We ran r²SCAN on InAlN2 (Cm) and found that its shortest distance from In to another atom is 2.111 Å.